First-principles data

Ca6MgPd2 [Immm] by r²SCAN -> average partial charge on calcium by Bader partitioning 1.14 e, average partial charge on magnesium by Bader partitioning -1.65 e, average partial charge on palladium by Bader partitioning -2.61 e
LaFeRuP2 [I-4m2] by r²SCAN -> EFG V_zz (Ru) 4.61 ×10²¹ V/m², EFG asymmetry parameter η at the Ru site 0.04, absolute value of eQV_zz/h at the ruthenium nucleus 51.3 MHz, Ru NQR frequency ν_NQR (highest line) 15.4 MHz, EFG V_zz (P) 1.02 ×10²¹ V/m², EFG asymmetry parameter η at the P site 0.04